DFT results

Mg4Rh in I4/m by r²SCAN → plasma energy ħω_p 4.80 eV, RMS Fermi velocity 7.23 ×10⁵ m/s, product of resistivity and mean free path 17.0 ×10⁻¹⁶ Ω m², lowest Drude plasma frequency 4.00 eV, ωp,max 5.15 eV, figure of merit ρλ along the optimal transport axis 15.3 ×10⁻¹⁶ Ω m²
orthorhombic Nb1 Pd2 Ta1 in Pmmm by r²SCAN → plasma energy ħω_p 6.17 eV, RMS Fermi velocity 5.49 ×10⁵ m/s, product of resistivity and mean free path 7.73 ×10⁻¹⁶ Ω m², lowest Drude plasma frequency 6.04 eV, ωp,max 6.39 eV, figure of merit ρλ along the optimal transport axis 7.55 ×10⁻¹⁶ Ω m²
rhombohedral Pt1 Se1 in R-3m by r²SCAN+rVV10 → plasma energy ħω_p 5.81 eV, RMS Fermi velocity 7.06 ×10⁵ m/s, product of resistivity and mean free path 10.7 ×10⁻¹⁶ Ω m², lowest Drude plasma frequency 4.61 eV, ωp,max 6.32 eV, figure of merit ρλ along the optimal transport axis 9.16 ×10⁻¹⁶ Ω m²
Ni9ZnSi2 in P4/mmm by r²SCAN → plasma energy ħω_p 2.97 eV, RMS Fermi velocity 2.43 ×10⁵ m/s, product of resistivity and mean free path 16.1 ×10⁻¹⁶ Ω m², lowest Drude plasma frequency 2.54 eV, ωp,max 3.16 eV, figure of merit ρλ along the optimal transport axis 14.7 ×10⁻¹⁶ Ω m²
orthorhombic In1 La1 Pd1 in Pnma by r²SCAN → plasma energy ħω_p 2.61 eV, RMS Fermi velocity 3.53 ×10⁵ m/s, product of resistivity and mean free path 28.3 ×10⁻¹⁶ Ω m², lowest Drude plasma frequency 2.34 eV, ωp,max 2.85 eV, figure of merit ρλ along the optimal transport axis 25.0 ×10⁻¹⁶ Ω m²
hexagonal Ga1 Hf1 Ni1 in P-62m by r²SCAN → plasma energy ħω_p 3.04 eV, RMS Fermi velocity 4.70 ×10⁵ m/s, product of resistivity and mean free path 25.3 ×10⁻¹⁶ Ω m², lowest Drude plasma frequency 0.78 eV, ωp,max 5.15 eV, figure of merit ρλ along the optimal transport axis 8.85 ×10⁻¹⁶ Ω m²
orthorhombic B2 Co8 Y1 Zr1 in Cmmm by r²SCAN → plasma energy ħω_p 1.99 eV, RMS Fermi velocity 1.57 ×10⁵ m/s, product of resistivity and mean free path 21.4 ×10⁻¹⁶ Ω m², lowest Drude plasma frequency 1.83 eV, ωp,max 2.20 eV, figure of merit ρλ along the optimal transport axis 17.3 ×10⁻¹⁶ Ω m²
orthorhombic Ge1 Rh3 V2 in Cmmm by r²SCAN → plasma energy ħω_p 2.95 eV, RMS Fermi velocity 3.22 ×10⁵ m/s, product of resistivity and mean free path 19.7 ×10⁻¹⁶ Ω m², lowest Drude plasma frequency 1.92 eV, ωp,max 3.57 eV, figure of merit ρλ along the optimal transport axis 15.2 ×10⁻¹⁶ Ω m²